| Compound | Case | Functional | Remark | Activation energy (E$_{a}$) relative to the adsorbed reactant state [eV] |
|---|---|---|---|---|
| the reaction CF2C(O)O* → CFC(O)O* + F* on Rh(211) | - | r2SCAN+rVV10//rev-vdW-DF2 | the same calculation in rev-vdW-DF2 missed its lab check; the slab's lower magnetic state isn't used | 0.75 |
| the reaction ring-C5* → CCCCC* on Ir(111) | ring-C5: a ring of bare carbon atoms | RPBE//rev-vdW-DF2 | - | 0.20 |